Task: estimate the r²SCAN+rVV10 with HSE06 band edges result for a ZrN(100) contact on BaTe2(112) (remark: this method failed a lab check: a barrier's change between two metals on one substrate).
Answer: φ_Bn 0.336 eV and φ_Bp 0.744 eV